Task: estimate the WC result for MgPbF6 in Fm-3m.
Answer: electron effective mass m* 0.61 m0

Q: What does DFT (r2SCAN) give for Mg3CuZn2 in P4/mmm?
A: The bulk resistivity × MFP, c direction is 9.106 10⁻¹⁶ Ω m².

Experimentally, Cu2MgSe4Sn (tetragonal, I-42m) has a density of 5.188 g/cm³ (polycrystal, directly measured).
Task: estimate the DFT (r2SCAN) result for Cu2MgSe4Sn in P-42m, #111.
Answer: cell parameter a 5.795 Å, unit cell dimension c 5.715 Å, D_calc 5.070 g cm⁻³ and average nearest-neighbor distance ⟨dNN⟩ 2.461 Å

Q: What does hybrid DFT (HSE06) give for C4Cr in P4/mnc, #128 (remark: doubtful)?
A: The N(E) within ~0.4 eV of EF is 0.212 states/eV per atom, the spin polarisation in the vicinity of the Fermi level is 37.49 %, the highest Γ-point phonon frequency of the simulation cell is 1292 cm-1 and the largest local magnetic moment (spin contribution) is 3.095 Bohr magnetons.